We ran optB88-vdW on hexagonal close-packed Li (uniaxial strain ∥ [112̄0]: +2%) and found that its electronic density of states near the Fermi level (within about 0.2 eV) is 0.487 states/eV per atom, its average Fermi velocity is 7.642 10⁵ m/s, its energy relative to the unstrained structure is 0.223 meV/atom and its stress along the uniaxial loading direction (positive for tension) is 0.154 GPa. When AlSb [Cmcm, No. 63] is calculated with LDA, the electronic density of states near the Fermi level (within about 0.2 eV) is 0.325 states/eV per atom. We ran PBE on ZrN [P6₃/mmc, No. 194] and found that its lowest optical phonon frequency at Γ (imaginary shown as negative) is 171.9 cm-1. We ran r2SCAN on Cd₃ZnSe₄ [P4̄3m, No. 215] and found that its bulk modulus K is 55 GPa. We ran r2SCAN on AlGaIn₂O₆ [Cm, No. 8] (-1% (001) biaxial strain) and found that its longest In bond length in the first coordination shell is 2.342 Å and its perpendicular strain ε_⊥ along the (001) normal is 0.893 %. When TiAl₂BaO₆ [P4/mmm, No. 123] (at the lattice parameters of BaAl₂HfO₆) is calculated with PBE, the hole effective mass m_h* harmonically averaged over directions is 1.780 m₀. We ran HSE06@PBE on a two-dimensional structure of ZrHfN₂Br₂ and found that its ionization potential is 6.78 eV. When SrAlGeH [P3m1] is calculated with PBEsol, the elastic constant C13 is 23.08 GPa, the elastic constant C33 is 60.26 GPa, the elastic constant C44 is 43.03 GPa, the polycrystalline Poisson's ratio ν (Hill average) is 0.183, the polycrystalline longitudinal elastic wave velocity v_l is 5.101 km/s and the transverse elastic wave velocity in the polycrystal is 3.177 km/s.